Calculated properties

Calculations on H2O adsorbed on a full inhibitor layer of butylphosphonic acid (bound by BuPO3H2 + H* → PC4H10O3* + H2; 5.1 per nm²) on Si(100)-(2×1):H with one H per dimer atom (1.18 nm² surface unit cell) with ωB97M-V//r2SCAN+rVV10 (remark: r2SCAN+rVV10 missed its lab check on layers' densities and losses) yield a molecular adsorption energy (negative if bound) of -0.44 eV.